Simulation summary

According to r2SCAN, the (001) surface of HfZrIr [Pnma] has a r2SCAN E_ads(H2O, molecular) of -1.06 eV.
According to r2SCAN, As4FeRh(110) [P2/m] has a r2SCAN E_ads(H2O, molecular) of -0.45 eV.